Simulation summary

crystal, system, functional, remark, result
one additional B atom incorporated in an amorphous TiN matrix, "in one cell, at the highest saddle of the easiest endless path, with nearby atoms N 1.43, Ti 2.33, Ti 2.36, Ti 2.38, Ti 2.38, Ti 2.76, Ti 2.84 Å away", r²SCAN, "a learned potential made the glass; no mode is imaginary here, as the unstable one also moves the host", frequency of the lowest of three localized B vibrations with the host held fixed 323 cm-1; frozen-host B vibrational frequency ν_2 (second of three in ascending order) 377 cm-1; ν_max of the three B modes (host fixed) 872 cm-1
atomic B on the Mo/Si-terminated tetragonal MoSi2(110) surface, "1.9 B atoms/nm², most stable site", rev-vdW-DF2, -, "frequency ν of the softest of the three localized B modes with the host held fixed 233 cm-1; wavenumber ν̃ of the second highest of three localised boron vibrations in a static lattice 546 cm-1; B local vibrational mode (LVM) frequency, highest of three, host frozen 809 cm-1"